Calculated properties

With WC, we obtain for MoSi2-type Au2Al a density of states within about 0.2 eV of the Fermi level of 0.239 states/eV per atom and a mean Fermi velocity of 11.56 10⁵ m/s.

With PBEsol, we obtain for Sc3AlO (scandium aluminum oxide) (Pmmm, #47) a density of states within about 0.2 eV of the Fermi level of 0.593 states/eV per atom, a shear modulus (Hill average) of 51.85 GPa, a Young's modulus (Hill average) of 132.1 GPa, a Drude plasma energy (mean over directions) of 3.438 eV, a resistivity times mean free path, ρλ (mean over directions) of 15.68 10⁻¹⁶ Ω m² and a Poisson's ratio (Hill average) of 0.274.

Calculations on intermetallic Pd2Cu2InSn (I4mm, #107) with HSE06 yield a density of states within about 0.2 eV of the Fermi level of 0.292 states/eV per atom.

Calculations on MnGa (P213) (at 10 GPa) with SOGGA yield a density of states within about 0.2 eV of the Fermi level of 0.807 states/eV per atom, a spin polarisation near the Fermi level of -15.31 % and a largest spin moment on one atom of 1.738 μB.

With AM05, we obtain for Nb4Mn (I4/m) (+2% biaxial strain in the (001) plane) a density of states within about 0.2 eV of the Fermi level of 0.926 states/eV per atom.

With revTPSS, we obtain for Lu2AsBi (R-3m, #166) (cell parameters taken from La2AsBi) a density of states within about 0.2 eV of the Fermi level of 0.173 states/eV per atom and a mean Fermi velocity of 5.232 10⁵ m/s.

Calculations on CsNaHgF6 (cesium sodium mercury fluoride) (P312, #149) with WC yield a density of states within about 0.2 eV of the Fermi level of 1.208 states/eV per atom.

Calculations on YScAg2Ge2 (yttrium scandium silver germanide) (P3m1, #156) with r2SCAN yield a density of states within about 0.2 eV of the Fermi level of 0.157 states/eV per atom.

Calculations on TiNbGaAl (Pmmm) (+2% biaxial strain in the (100) plane) with vdW-DF3-opt2 yield a density of states within about 0.2 eV of the Fermi level of 0.516 states/eV per atom, a mean Fermi velocity of 5.139 10⁵ m/s, an energy relative to the unstrained cell of 4.153 meV/atom and a mean in-plane stress, positive in tension of 2.392 GPa.

With MN15-L, we obtain for MgPd5As (magnesium palladium arsenide) (P4/mmm, #123) a density of states within about 0.2 eV of the Fermi level of 0.272 states/eV per atom.

Calculations on ordered V2In0.5Ga0.5 (C2/m, #12) with HSE06 yield a density of states within about 0.2 eV of the Fermi level of 0.440 states/eV per atom.

With r2SCAN+SOC, we obtain for TaNbSi3C5 (P3m1) (at 6 GPa) (remark: doubtful: the average over energy may be far from the value at the Fermi level itself, and can even change the other way) a density of states within about 0.2 eV of the Fermi level of 0.311 states/eV per atom.

Calculations on Ga2Al2N3Sb (Cmm2, #35) with M11-L yield a density of states within about 0.2 eV of the Fermi level of 0.192 states/eV per atom.

Calculations on CoTlSi (P21/m) with LDA yield a density of states within about 0.2 eV of the Fermi level of 0.569 states/eV per atom.

With r2SCAN+rVV10, we obtain for CoB (Pnma) (-0.8% biaxial strain in the (001) plane) a density of states within about 0.2 eV of the Fermi level of 0.168 states/eV per atom, an energy relative to the unstrained cell of 1.645 meV/atom and a mean in-plane stress, positive in tension of -4.461 GPa.

Calculations on intermetallic Au8Sn (I4/mmm, #139) with PBEsol (remark: doubtful) yield a density of states within about 0.2 eV of the Fermi level of 0.293 states/eV per atom.

With r2SCAN+D4, we obtain for Zn3Al (C2/m) a density of states within about 0.2 eV of the Fermi level of 0.264 states/eV per atom and a mean Fermi velocity of 14.05 10⁵ m/s.

With PBEsol, we obtain for Ti4ZnC2P (P-6m2, #187) a density of states within about 0.2 eV of the Fermi level of 0.671 states/eV per atom, a shear modulus (Hill average) of 76.81 GPa, a Young's modulus (Hill average) of 197.1 GPa, an elastic constant C11 of 264.4 GPa, an elastic constant C12 of 100.9 GPa and an elastic constant C13 of 93.53 GPa.

With r2SCAN+D3(BJ), we obtain for ordered HfS0.5SeTe0.5 (P3m1, #156) (+1.5% [11-20] uniaxial strain) a density of states within about 0.2 eV of the Fermi level of 0.161 states/eV per atom, an energy relative to the unstrained cell of 1.910 meV/atom and a uniaxial stress, positive in tension of 1.584 GPa.

Calculations on intermetallic PdAl2 (Fm-3m, #225) (strained +2.25% in shear between [110] and [001]) with HSE06 yield a density of states within about 0.2 eV of the Fermi level of 0.328 states/eV per atom, a mean Fermi velocity of 12.40 10⁵ m/s, an energy relative to the unstrained cell of 1.512 meV/atom and a shear stress of 1.145 GPa.

Calculations on Sc2HfCu2 (P-3m1) with LDA yield a density of states within about 0.2 eV of the Fermi level of 1.173 states/eV per atom.

With r2SCAN, we obtain for CdI2-type PdTe2 a density of states within about 0.2 eV of the Fermi level of 0.459 states/eV per atom and a mean Fermi velocity of 6.506 10⁵ m/s.

Calculations on TiAg2In (F-43m) (on the lattice of ZrAg2In) with SCAN yield a density of states within about 0.2 eV of the Fermi level of 0.620 states/eV per atom and a mean Fermi velocity of 3.148 10⁵ m/s.

Calculations on intermetallic Ag2Zn (I4/mmm, #139) (+1.2% biaxial strain parallel to (100)) with optB88-vdW yield a density of states within about 0.2 eV of the Fermi level of 0.285 states/eV per atom, a mean Fermi velocity of 11.63 10⁵ m/s, an energy relative to the unstrained cell of 1.171 meV/atom and a mean in-plane stress, positive in tension of 0.655 GPa.